D024 Ni3Ti, hole-type charge carriers / r²SCAN + spin-orbit coupling (remark: The undoped crystal's own electrons and holes change the coefficient by 10 μV/K or more up to 10²¹ per cm³ at 300 K, up to 10²¹ at 600 K and up to 10²¹ at 900 K, and the second set's often at heavier doping and lower temperature too. Those values, of which some even have their sign reversed, hang on the overlap, and on giving electrons and holes the same relaxation time) / peak relaxation-time-normalized power factor at 300 K 0.17 ×10¹⁰ W/(m K² s) / peak relaxation-time-normalized power factor at 900 K 2.6 ×10¹⁰ W/(m K² s)
Mo2WSe4S2 (#156), hole-type charge carriers / r²SCAN + spin-orbit coupling (remark: The undoped crystal's own electrons and holes change the coefficient by 10 μV/K or more up to 10¹⁹ per cm³ at 900 K, and the second set's often at heavier doping and lower temperature too. Those values hang on the gap, and on giving electrons and holes the same relaxation time. r2SCAN usually makes a gap too narrow. HSE06 gives these bands a gap of 1.13 eV) / largest ratio of power factor to scattering time at 300 K with a thermopower of at least 100 μV/K in magnitude 4.3 ×10¹⁰ W/(m K² s)
half-Heusler SnPtTi, conduction electrons / HSE06 + spin-orbit coupling / peak relaxation-time-normalized power factor at 300 K 14 ×10¹⁰ W/(m K² s) / peak relaxation-time-normalized power factor at 600 K 43 ×10¹⁰ W/(m K² s) / peak relaxation-time-normalized power factor at 900 K 67 ×10¹⁰ W/(m K² s)
Cu2CdSnSe2S2 (Fmm2), holes / HSE06 + spin-orbit coupling / peak relaxation-time-normalized power factor at 300 K 12 ×10¹⁰ W/(m K² s) / peak relaxation-time-normalized power factor at 600 K 38 ×10¹⁰ W/(m K² s) / peak relaxation-time-normalized power factor at 900 K 67 ×10¹⁰ W/(m K² s)
ZnS (P63mc), electrons / r²SCAN + spin-orbit coupling / peak relaxation-time-normalized power factor at 600 K 4.7 ×10¹⁰ W/(m K² s) / peak relaxation-time-normalized power factor at 900 K 8.1 ×10¹⁰ W/(m K² s)
In4CdAs4S (#160), conduction electrons / r²SCAN + spin-orbit coupling (remark: The undoped crystal's own electrons and holes change the coefficient by 10 μV/K or more up to 10¹⁸ per cm³ at 600 K and up to 10¹⁸ at 900 K, and the second set's often at heavier doping and lower temperature too. Those values hang on the gap, and on giving electrons and holes the same relaxation time. r2SCAN usually makes a gap too narrow. HSE06 gives these bands a gap of 0.39 eV) / largest ratio of power factor to scattering time at 300 K with a thermopower of at least 100 μV/K in magnitude 0.55 ×10¹⁰ W/(m K² s)
Sn2Mg3O7 (#36), hole-type charge carriers / HSE06 + spin-orbit coupling (remark: The holes are so heavy that they may hop rather than move in bands, which the calculation assumes) / peak relaxation-time-normalized power factor at 300 K 19 ×10¹⁰ W/(m K² s) / peak relaxation-time-normalized power factor at 900 K 20 ×10¹⁰ W/(m K² s)
CuLi3O3 (#136), hole-type charge carriers / HSE06 + spin-orbit coupling (remark: The holes are so heavy that they may hop rather than move in bands, which the calculation assumes) / peak relaxation-time-normalized power factor at 300 K 24 ×10¹⁰ W/(m K² s) / peak relaxation-time-normalized power factor at 600 K 31 ×10¹⁰ W/(m K² s) / peak relaxation-time-normalized power factor at 900 K 33 ×10¹⁰ W/(m K² s)
margarite-2M1 (CaAl4Si2O12H2), hole-type charge carriers / HSE06 + spin-orbit coupling (remark: The holes are so heavy that they may hop rather than move in bands, which the calculation assumes) / peak relaxation-time-normalized power factor at 300 K 5.9 ×10¹⁰ W/(m K² s) / peak relaxation-time-normalized power factor at 600 K 6.2 ×10¹⁰ W/(m K² s) / peak relaxation-time-normalized power factor at 900 K 6.4 ×10¹⁰ W/(m K² s)
GaAgCaF6 (#163), hole-type charge carriers / r²SCAN + spin-orbit coupling (remark: The holes are so heavy that they may hop rather than move in bands, which the calculation assumes) / peak relaxation-time-normalized power factor at 300 K 12 ×10¹⁰ W/(m K² s) / peak relaxation-time-normalized power factor at 600 K 9.3 ×10¹⁰ W/(m K² s)
CaB2S3O13 (#11), conduction electrons / r²SCAN + spin-orbit coupling / peak relaxation-time-normalized power factor at 900 K 11 ×10¹⁰ W/(m K² s)
Bi2Ba3O8 (#166), hole-type charge carriers / HSE06 + spin-orbit coupling / peak relaxation-time-normalized power factor at 300 K 7.8 ×10¹⁰ W/(m K² s) / peak relaxation-time-normalized power factor at 600 K 20 ×10¹⁰ W/(m K² s) / peak relaxation-time-normalized power factor at 900 K 26 ×10¹⁰ W/(m K² s)
CsHoS2 (R-3m), holes / r²SCAN + spin-orbit coupling / peak relaxation-time-normalized power factor at 300 K 9.0 ×10¹⁰ W/(m K² s)
SnBa2 (#62), conduction electrons / r²SCAN + spin-orbit coupling (remark: The undoped crystal's own electrons and holes change the coefficient by 10 μV/K or more up to 10¹⁹ per cm³ at 600 K and up to 10¹⁹ at 900 K, and the second set's often at heavier doping and lower temperature too. Those values hang on the gap, and on giving electrons and holes the same relaxation time. r2SCAN usually makes a gap too narrow. HSE06 gives these bands a gap of 0.38 eV) / largest ratio of power factor to scattering time at 900 K with a thermopower of at least 100 μV/K in magnitude 21 ×10¹⁰ W/(m K² s)
ordered Cd0.2Zn0.8S (#156), hole-type charge carriers / r²SCAN + spin-orbit coupling / peak relaxation-time-normalized power factor at 300 K 3.4 ×10¹⁰ W/(m K² s) / peak relaxation-time-normalized power factor at 600 K 7.5 ×10¹⁰ W/(m K² s) / peak relaxation-time-normalized power factor at 900 K 17 ×10¹⁰ W/(m K² s)
Ba2UO10P2 (#2), hole-type charge carriers / HSE06 + spin-orbit coupling (remark: The holes are so heavy that they may hop rather than move in bands, which the calculation assumes) / peak relaxation-time-normalized power factor at 600 K 2.1 ×10¹⁰ W/(m K² s) / peak relaxation-time-normalized power factor at 900 K 2.7 ×10¹⁰ W/(m K² s)
GaInCu2Se4 (#121), hole-type charge carriers / HSE06 + spin-orbit coupling / peak relaxation-time-normalized power factor at 300 K 10 ×10¹⁰ W/(m K² s) / peak relaxation-time-normalized power factor at 600 K 36 ×10¹⁰ W/(m K² s) / peak relaxation-time-normalized power factor at 900 K 66 ×10¹⁰ W/(m K² s)
NaZn(CO3)(OH) (#7), hole-type charge carriers / r²SCAN + spin-orbit coupling / peak relaxation-time-normalized power factor at 300 K 16 ×10¹⁰ W/(m K² s)
scandium dihydrogen phosphate (#161), conduction electrons / r²SCAN + spin-orbit coupling (remark: The electrons are so heavy that they may hop rather than move in bands, which the calculation assumes) / peak relaxation-time-normalized power factor at 300 K 10 ×10¹⁰ W/(m K² s) / peak relaxation-time-normalized power factor at 600 K 8.9 ×10¹⁰ W/(m K² s) / peak relaxation-time-normalized power factor at 900 K 8.1 ×10¹⁰ W/(m K² s)
In6Se7 (P21/m), holes / r²SCAN + spin-orbit coupling (remark: The undoped crystal's own electrons and holes change the coefficient by 10 μV/K or more up to 10¹⁹ per cm³ at 300 K, up to 10¹⁹ at 600 K and up to 10²⁰ at 900 K, and the second set's often at heavier doping and lower temperature too. Those values, of which some even have their sign reversed, hang on the gap, and on giving electrons and holes the same relaxation time. r2SCAN usually makes a gap too narrow. HSE06 gives these bands a gap of 0.30 eV) / peak relaxation-time-normalized power factor at 900 K 8.5 ×10¹⁰ W/(m K² s)
TlHoSe2 (R-3m), electrons / HSE06 / largest ratio of power factor to scattering time at 300 K with a thermopower of at least 100 μV/K in magnitude 22 ×10¹⁰ W/(m K² s)
Ba2Ca2P2O (I4/mmm), holes / r²SCAN + spin-orbit coupling (remark: The undoped crystal's own electrons and holes change the coefficient by 10 μV/K or more up to 10¹⁸ per cm³ at 900 K, and the second set's often at heavier doping and lower temperature too. Those values hang on the gap, and on giving electrons and holes the same relaxation time. r2SCAN usually makes a gap too narrow. HSE06 gives these bands a gap of 1.09 eV) / peak relaxation-time-normalized power factor at 600 K 17 ×10¹⁰ W/(m K² s)
CsCu2Cl3 (Cmcm), holes / HSE06 + spin-orbit coupling (remark: The holes are so heavy that they may hop rather than move in bands, which the calculation assumes) / peak relaxation-time-normalized power factor at 300 K 4.5 ×10¹⁰ W/(m K² s) / peak relaxation-time-normalized power factor at 600 K 6.9 ×10¹⁰ W/(m K² s) / peak relaxation-time-normalized power factor at 900 K 7.6 ×10¹⁰ W/(m K² s)
Bi2Sn3Se6 (R-3m), holes / r²SCAN + spin-orbit coupling (remark: The undoped crystal's own electrons and holes change the coefficient by 10 μV/K or more up to 10¹⁹ per cm³ at 300 K, up to 10²⁰ at 600 K and up to 10²⁰ at 900 K, and the second set's often at heavier doping and lower temperature too. Those values hang on the overlap, and on giving electrons and holes the same relaxation time. r2SCAN can close a real gap. HSE06 gives these bands a gap of 0.06 eV) / peak relaxation-time-normalized power factor at 300 K 20 ×10¹⁰ W/(m K² s) / peak relaxation-time-normalized power factor at 600 K 35 ×10¹⁰ W/(m K² s) / peak relaxation-time-normalized power factor at 900 K 41 ×10¹⁰ W/(m K² s)